Calculated properties

Task: estimate the optB86b-vdW result for Ba4Ru3O10 (Cmce).
Answer: formation enthalpy -2.13 eV/atom

Task: estimate the DD-r2SCANH with spin-orbit coupling result for Ag2In2GeSe6 (Cc) (on the r2SCAN+rVV10 structure).
Answer: calculated min. direct gap 1.55 eV
Experimentally, it has an optical gap of 1.59 eV (single crystal, 200 K).

Task: estimate the LAK result for tetragonal YB4 (P4/mbm).
Answer: unit cell dimension a 7.123 Å and length of lattice vector c 4.035 Å
As measured, it has a = 7.111 Å (UB4 type, single crystal, 298 K).

Task: estimate the r2SCAN+rVV10 result for pyrite CoS2.
Answer: energy required to separate the solid into free neutral atoms 4.22 eV/atom